Calculated properties

1. the aqueous cleavage of the Si-N bond of Si(NH2)2-NH in the ring Si(NH2)2NH(SiH2NH) (a cluster model of silicon nitride) by water (helped by H3PO4), 3 further explicit waters, etchant at 1 mol/L, associative path: r2SCAN-D4/SMD//B3LYP-D4 (remark: this method missed its lab check; probably overstates the barrier, as another protonated group would leave first; another path, with a much lower barrier, may be taken instead; ωB97M-V's Si-N barriers are far below those from measured etch rates) ΔG‡(25 °C, largest rise from reactants or any earlier minimum) 83.9 kJ/mol, decadic logarithm of the Eyring–Polanyi rate per bond in s⁻¹ at 25 °C with etchant at 1 mol dm⁻³ -1.9
2. c-Si, nearest-neighbor V(Si)–O(i) pair, most stable geometry for each charge state: hybrid DFT (HSE06) algebraically smallest eigenvalue of P_ij, the elastic dipole tensor, in the 0 charge state (positive if the crystal expands) -16.9 eV, intermediate principal elastic dipole component, charge 0 (sign convention: positive = expansive) -15.3 eV, maximum eigenvalue of the elastic dipole tensor P_ij for q = 0 (positive = expansive) 3.3 eV
3. LaLuO3 perovskite, stress-free Pnma structure, pseudocubic axes a ≤ b ≤ c, single domain, 0 K, constant strain: r2SCAN+rVV10 with PBEsol's Born charges and ε∞ static dielectric constant along a 32.4, static permittivity in the b direction 27.4, zero-frequency relative permittivity for E ∥ c 27.4
4. F interstitial near the amorphous HfO2/amorphous InGa3Zn2O8 interface, 0.1 Å into the amorphous HfO2 from interface 1, bonded to 1 Hf + 1 Zn at charge +1, bonded to 2 Hf + 1 Zn at charge -1, Fermi level at the VBM of amorphous InGa3Zn2O8, against F2 molecules: DFT (r2SCAN) (remark: one site in one model; not checked against measurements) formation energy (q = -1) -0.68 eV
5. Pca2_1 Hf0.5Zr0.5O2 (011) slab in vacuum (8 cation layers), polar axis c, Hf and Zr in alternate planes, at +1.5% biaxial strain, with 1 × (OH⁻ added on the positive face and H⁺ added on the negative face) per 39 Å² cell: r2SCAN+rVV10 (remark: not checked against measurements) bulk-referenced out-of-plane strain between cation planes 7 and 8 (labeled from the face with positive bound polarization charge) -11.8 %
6. a-In–Ga–Zn–O with cation ratio In:Ga:Zn = 4:2:3, H atom (neighbours Zn at 1.72 Å (which has 4 O), In at 2.38 Å (5 O); nearest O at 2.33 and 2.63 Å) with the most spin in its sphere at interstitial H (charge 0; as H on metal; nearest metals Zn at 1.7 Å, In at 2.4 Å, Zn at 3.0 Å, In at 3.2 Å and Zn at 3.2 Å): DFT (r2SCAN) (remark: a learned potential made the glass; the structure isn't a minimum in HSE06; this form is never the stable one in HSE06) isotropic ¹H HFCC 849 MHz, A_min(¹H) (hyperfine principal value of smallest magnitude) 847 MHz, intermediate-magnitude principal value of the ¹H hyperfine tensor 849 MHz, ¹H A-tensor principal value (largest by absolute value) 852 MHz
7. the gas-phase dissociative ionization e⁻ + Al(vinyl)3 → Al(vinyl)2 + C2H3⁺ + 2 e⁻: r2SCAN-D4//ωB97X-D3(BJ) (remark: not checked against measurements) thermodynamic energy threshold E_thr at 0 K 12.40 eV
8. monoclinic ZrO2 [P21/c], As on Zr's site, charge -1, no free-carrier scattering, 1e20 defects/cm³, averaged over directions: PBEsol (partly with r2SCAN force constants) + T-matrix and Boltzmann transport (remark: the same calculation in r2SCAN missed its lab check on dopants that give free carriers; the host's anharmonic force constants fit less well than usual) κ_lat at 300 K with the defects modeled as pure mass disorder 10.7 W m-1 K-1
9. α-quartz SiO2 [P3_221], nearest-neighbor C(Si)–Mg(Si) pair, charge -1, spin 1/2, about C1 symmetry, nucleus: Si with 4 O at 1.56 to 1.65 Å, 4.66 Å from the atom with the most spin: DD-PBE0 on HSE06 geometries (remark: the isotropic part lacks core polarization) isotropic ²⁹Si hyperfine parameter A_iso -0.72 MHz, axial spin-dipolar term b of the ²⁹Si A-tensor (A∥ = a_iso + 2b) -0.21 MHz
10. the reaction CH2N* → HCN* + H* on W(110): harmonic transition-state theory on RPBE//rev-vdW-DF2 log10 k_f(200 °C) in s⁻¹ 9.7, log10 k_f(300 °C) in s⁻¹ 10.3, log10 k_f(400 °C) in s⁻¹ 10.7, log10 of the reverse rate constant in s⁻¹ at 300 °C, per site at unit coverages 2.3
11. a-In–Ga–Zn–O with cation ratio In:Ga:Zn = 1:2:1, Ga atom (bonded to 4 O; 2.95 Å from the defect) at interstitial H (charge +1; as a hydroxyl; nearest metals Ga at 2.5 Å, In at 2.7 Å, Zn at 2.7 Å, In at 2.9 Å and Ga at 2.9 Å): HSE06 on r2SCAN geometries (remark: such values missed their lab check; a learned potential made the glass) gallium-71 quadrupolar coupling C_Q 14.0 MHz
12. the reaction Ru(CH2CHCHCH2)(PhEt)(g) + 32 O3(g) → Ru(s) + 12 CO2(g) + 32 O2(g) + 8 H2O(g), PhEt: ethylbenzene: CCSD(T) with measured sublimation enthalpies ΔH_r at 298 K -118.96 eV